DFT results

crystal; space group; case; functional; work function Φ [eV]
monoclinic Au-In compound AuIn₂; P2₁/m, #11; (100)-oriented surface, outermost layer In, subsurface In, Au, Au, In, In, In, In and Au; r2SCAN meta-GGA; 3.95